According to DFT-r2SCAN, W2Fe21B6 (No. 225) has a magnetic moment per atom of 1.60 Bohr magnetons per atom. According to r²SCAN+rVV10, Pb5Ti6SnO18 (No. 25) has a magnetic moment per atom of 0.00 Bohr magnetons per atom.